Simulation summary

- C diffusion along the coincidence interface of Mo(110) with bcc Ta(110), matched at 9:8 surface cells, rotated by 19.5°, Ta strained by 1.1% and 1.1%: GGA-PBEsol (remark: the same calculation in r2SCAN missed its lab check; an idealized interface; metastable, as the host can rebuild around the defect; the defect probably lies lower away from the interface; an atom of the conductor has entered the other material) migration barrier of the interstitial C (along [-111]) 1.30 eV, migration barrier of the interstitial C (along [1-12]) 1.30 eV
- C diffusion along the Σ19 (331)[1-10] symmetric tilt grain boundary in fcc Cu: GGA-PBEsol (remark: the same calculation in r2SCAN missed its lab check) migration barrier of the interstitial C (along [1-10]) 0.41 eV, migration barrier of the interstitial C (along [11-6]) 1.59 eV